Calculated properties

At the HSE06 ΔSCF on r2SCAN+rVV10 geometries level, a surface Ti atom (bonded to 5 O, and to N of the adsorbate; 1.5 Å below the adsorbate-free surface's top heavy atom) beside intact adsorbed imidazole on hydroxylated anatase TiO2(001) surface (4.7 terminal OH/nm²) (adsorption density 0.78 nm⁻²) (remark: the real surface's full reconstruction is left out; less sure for a transition metal in a compound) shows a Ti 2p3/2 BE shift from the substrate signal of -0.07 eV.